orthorhombic intermetallic RhIrPt in Pmmn, #59 was studied in r²SCAN, where its net magnetic moment μ equals 0.00 Bohr magnetons per atom.
a (100)-oriented tetragonal LiCa7Te8F48 surface in I4mm, #107 was studied in r²SCAN, where its E_surf equals 0.15 J m⁻².
orthorhombic NaGaO2 (sodium gallate) in Pnma, #62 was studied in HSE, where its calculated bandgap energy equals 4.27 eV.
Within r²SCAN, orthorhombic Hf2Ta4W2N9 (hafnium tantalum tungsten nitride) in Amm2, #38 is found to have a bulk modulus B of 269 GPa.